Computed values

three-step thermal ALD of Mo on the Mo(110) surface with sequential MoF₅, CH₃CH₂I and H₂ exposures (doses: 10 Pa for 2 s then 100 Pa for 10 s then 100 Pa for 10 s, with 5 s purges) was studied in a mean-field microkinetic model on RPBE//rev-vdW-DF2 (worse than guessing on published processes) (remark: this model missed its lab check; no growth of Mo; that may be false, as this functional puts deposition too far uphill), where its net areal density of Mo atoms added per cycle at 100 °C equals 0.00 atoms/nm² and its net areal density of Mo atoms added per cycle at 200 °C equals 0.010 atoms/nm². Within HSE06 on r²SCAN geometries, an H atom (of a hydroxyl; nearest O at 0.984 and 1.83 Å; its O has Ga at 1.89 Å (which has 4 O), In at 2.25 Å (6 O)) at interstitial H (charge -1; as a hydroxyl; nearest metals Ga at 2.5 Å, In at 2.7 Å, In at 2.9 Å, In at 2.9 Å and Zn at 3.0 Å) in glassy InGaZnO₄ (remark: such values missed their lab check, which had only other elements; a learned potential made the glass; it may ionize in a larger cell; metals trap two of the electrons, and in HSE06 such forms are almost never as stable as charge +1; includes a lasting rearrangement of the glass) is found to have a NQCC C_Q for ²H of 0.233 MHz and a quadrupolar asymmetry parameter η_Q of 0.05. Moᵢ in monoclinic hafnium(IV) oxide [P2₁/c] (charge +1, spin 1/2, about C1 symmetry, nucleus: O with 4 Hf at 2.14 to 2.36 Å, 2.82 Å from the atom with the most spin) was studied in PBEsol on HSE06 geometries, where its isotropic part of the ¹⁷O hyperfine tensor equals -24.2 MHz, its anisotropic part b of the ¹⁷O hyperfine interaction (A∥ = a_iso + 2b) equals -6.47 MHz, its e²qQ/h for ¹⁷O equals 0.62 MHz and its Voronoi spin population of the atom equals 0.055 electrons. The band of the antisymmetric Si-O stretch of O bonded to two Si (one mode per cell) at the reacting site after the step O-H* + Si(nPr)Cl3 → O-Si(nPr)Cl2* + HCl on α-cristobalite SiO2(101) with 4.9 single silanols per nm² (1.6 nm² cell) was studied in r²SCAN+rVV10 (remark: such values missed their lab check in r2SCAN+rVV10; the product may have lower forms), where its harmonic normal-mode frequency equals 1107 cm^-1 and its harmonic vibrational frequency upon H-to-D isotopic substitution equals 1110 cm^-1. the isolated neutral O–Bi diatomic system (lowest potential curve found, separated-atom asymptote set to zero) was studied in scalar-relativistic MP2 (remark: not checked against measurements), where its potential energy of interaction with the atoms 0.7 Å apart equals 351.5 eV and its potential energy of interaction with the atoms 0.8 Å apart equals 213.9 eV. Within r²SCAN+rVV10//rev-vdW-DF2, N₂* on F-precovered Ir(111), 13.6 F nm⁻² (supercell area of 1.03 nm²) (remark: the same calculation in rev-vdW-DF2 missed its lab check on clean surfaces) is found to have an adsorbate binding energy (negative = attractive) of -1.28 eV and a shift in adsorption energy vs. the clean surface (positive if weaker) of -0.51 eV. Within r²SCAN, Cd_{Zr} in zirconium(IV) oxide (ZrO₂) [P4₂/nmc] (remark: this charge state isn't settled) is found to have a Bader charge on Cd for defect charge state q = +2 of 1.38 e. Within GGA-PBEsol, the Σ5 (430)/(100)[001] asymmetric tilt grain boundary in CsCl-type NiAl (remark: not checked against measurements) is found to have a GB energy of 1.267 J/m2. Within r²SCAN ΔSCF on r²SCAN+rVV10 geometries, a Cl atom (bonded to Zr, and to Ru of the surface; one of 2 alike) of intact adsorbed ZrCl4 on bare (0001)-oriented ruthenium surface (surface concentration Γ = 0.99 nm⁻²) (remark: its lab check passed, but had no case like this) is found to have a Cl 2p3/2 core-level binding energy relative to E_F (calibrated against one experimental peak) of 198.62 eV. The V_{Ga}-Hᵢ complex in gallium mononitride (GaN) (net spin moment: 2 μB for charge 0, 1 μB for charge -1) was studied in HISS (remark: the spin is unsure; such values missed their lab check), where its emission FWHM at 0 K for electron capture in charge state 0 equals 0.44 eV and its emission FWHM at 0 K for hole capture in charge state -1 equals 0.42 eV. The band of the symmetric Mo-O stretch of O bonded to Mo (one mode per cell) at the reacting site after the step N-H* + MoO2Cl2 → N-MoO2Cl* + HCl on Si(100)-2×1 saturated with one NH₂ and one H per dimer (NH₂ groups aligned on one side of the row) (1.2 nm² surface cell) was studied in GGA-PBEsol (remark: not checked against measurements; the product may have lower forms; rough, from few k-points), where its IR band intensity per simulation cell (sum over both field directions parallel to the surface) equals 170 km/mol. the reaction Al(CH3)2Br* → Al(CH3)2* + Br* on Al-terminated Al3Ti(110) was studied in harmonic transition-state theory on optB88-vdW//rev-vdW-DF2 (remark: the same calculation in rev-vdW-DF2 missed its lab check on barriers; only an estimate, as no saddle converged), where its log10 of the site-normalized backward rate constant in s⁻¹ at unit coverages, 300 °C equals 12.1 and its log10 of the reactive sticking coefficient at 300 °C equals 0.0. Within r²SCAN, an O atom (bonded to 4 Zn; 2.65 Å from the defect) at interstitial H (charge -1; as a hydroxyl; nearest metals Zn at 2.2 Å, In at 2.4 Å, Zn at 2.5 Å, In at 2.6 Å and Zn at 2.6 Å) in amorphous In-Zn-O with In:Zn = 1:3 (remark: not checked against measurements; a learned potential made the glass; it may ionize in a larger cell; metals trap two of the electrons, and in HSE06 such forms are almost never as stable as charge +1; includes a lasting rearrangement of the glass; without the cell's charged background, about 0.2 eV higher per unit of positive charge; with the core hole its sign may differ) is found to have an O 1s binding energy shift without final-state effects, relative to the O average in the defect-free film of 0.10 eV and an O 1s binding energy shift without final-state effects, relative to the same atom in the absence of the defect of 0.36 eV. Interstitial W in 4H-SiC [P63mc] (net spin 1 μB at charge +1 and 0 μB at charge 0) was studied in HISS (remark: such values missed their lab check), where its E_em for electron capture at q = +1 (vertical, if radiative) equals 0.83 eV, its vertical photoionization energy for electron emission from charge state 0 equals 1.75 eV, its E_em^vert (h⁺ capture, initial q = 0) equals 1.93 eV and its vertical photoionization energy for hole emission from charge state +1 equals 2.86 eV. Within HSE06 on r²SCAN geometries, an In atom (bonded to 4 O and 1 H; to 6 O without the defect; 2.10 Å from the defect) at an O vacancy holding one H (charge +1; as H on metal; the missing O was bonded to 2 In and 1 Ga; nearest metals In at 2.1 Å, In at 2.4 Å, Zn at 2.6 Å, Ga at 2.7 Å and Zn at 3.1 Å) in amorphous In-Ga-Zn oxide (In:Ga:Zn = 2:1:1) (remark: such values missed their lab check, which had only other elements; a learned potential made the glass) is found to have a quadrupole coupling constant C_Q of ¹¹⁵In of -218 MHz. Within r²SCAN+rVV10 with HSE06 band edges + a polaron self-interaction correction, Sn on As's site in In3AlAs4 [P-43m] (an ordered alloy) (remark: spin-orbit coupling matters here, and is left out; may be too deep; a charge may not be stable; this method missed its lab check) is found to have an acceptor ionization energy (0/-) of 0.53 eV and a (0/-) charge transition level below the CBM of 0.50 eV. the isolated neutral Ne–Na diatomic system (positive sign corresponds to δ+ on Na, lowest electronic state obtained) was studied in scalar-relativistic r²SCAN, where its permanent dipole moment (PDM) at R = 0.8 Å equals -0.27 D, its permanent dipole moment (PDM) at R = 0.9 Å equals -0.47 D, its permanent dipole moment (PDM) at R = 1 Å equals -1.07 D, its permanent dipole moment (PDM) at R = 1.1 Å equals -1.48 D, its permanent dipole moment (PDM) at R = 1.2 Å equals -1.69 D and its permanent dipole moment (PDM) at R = 1.3 Å equals -1.82 D. the gas-phase dissociative electron attachment e⁻ + InMe(nBu) → In(nBu) + CH3⁻ was studied in CCSD(T)//ωB97X-D3(BJ) (remark: not checked against measurements), where its 0 K thermochemical threshold energy equals 1.03 eV. The reaction O-H* + MoO2Cl2 → O-MoO2Cl* + HCl at a full inhibitor layer of tris(dimethylamino)(methyl)silane (bound by SiMe(NMe2)3 + H* → SiC5H15N2* + C2H7N; 1.8 per nm²), less one molecule per cell, on a-Al₂O₃ (7.2 OH/nm²) (surface cell area 1.11 nm²) was studied in r²SCAN+rVV10 (remark: not checked against measurements; one patch of a glass that a learned potential made; other bonds change too; the slab has a lower form), where its ΔE_TS (vs. separated reactants) equals -0.98 eV, its activation energy from the adsorbed state equals 0.55 eV, its final-state energy with products adsorbed, relative to reactants at infinite separation equals -1.51 eV and its ΔE, separated reactants → separated products equals -0.78 eV. the 2nd TS for Ti-O cleavage with H₂PO₄⁻(aq) as the etching species and the Ti(OH)₃-OTi(OH)₃ cluster standing in for TiO₂ (3 further explicit waters, etchant at 1 mol/L, a path on which the metal first binds the new group; at this point: Ti-O forms) was studied in B3LYP-D4/C-PCM, where its internuclear distance of the scissile Ti–O bond to the leaving group equals 1.834 Å, its imag. freq. (abs. value) equals 75 cm^-1, its bond-forming Ti–O distance equals 3.009 Å and its angle of the bond being formed to the leaving-group bond equals 90 °. Within HSE06//r²SCAN+rVV10, the reaction 2 N(surface) + 3/2 O2(g) → 3 O(surface) + N2(g) on initially bare β-Si3N4(10-10), after replacing 2 N by 3 O at 0.8 places per nm² (1.32 nm² cell) (remark: not checked against measurements; a rebuilt layer, which a real surface needn't reach) is found to have an integral reaction energy at this coverage, averaged from zero coverage of -12.61 eV. a free-standing (101) film of 6 cation layers cut from rutile (P42/mnm) SnO2 (with 1 × (O replaced by 2 Cl) on each face per 27 Å² cell) was studied in one-shot HSE06 on r²SCAN+rVV10 orbitals and geometries (remark: not checked against measurements; a one-shot gap may be too wide; the k-mesh can miss a band edge), where its mean electron affinity of the two faces equals 6.27 eV and its computed band-gap energy (counting any surface states) equals 2.14 eV. Within RPBE//r²SCAN+rVV10, the reaction S(g) → S(surface) on S-adsorbed Al(110) (θ = 17.8 S/nm², initially adsorbate-free surface) (0.90 nm² supercell) (remark: r2SCAN+rVV10 missed its lab check; a rebuilt layer, which a real surface needn't reach) is found to have an integral reaction energy at this coverage, averaged from zero coverage of -4.41 eV. Within r²SCAN+rVV10, polar orthorhombic (space group No. 29) Hf₀.₅Zr₀.₅O₂ with Sc on 6.25% of cation sites, compensating V_O on 1.56% and uncompensated V_O on 1.56% of O sites (no applied stress, random alloy modelled by one Hf₁₅Zr₁₅Sc₂O₆₂ SQS, single-domain, axis convention: 1 the longest axis, 3 parallel to P on the fluorite-referenced branch) (remark: not checked against measurements) is found to have a piezoelectric strain coefficient d33 of -2.6 pm/V, a piezoelectric strain coefficient d31 of -2.0 pm/V, a piezoelectric strain coefficient d32 of -2.3 pm/V, a piezoelectric strain coefficient d15 of -2.5 pm/V, a piezoelectric strain coefficient d24 of 7.1 pm/V and a thin-film piezoelectric coefficient d33,f along c, substrate-clamped of -3.99 pm/V.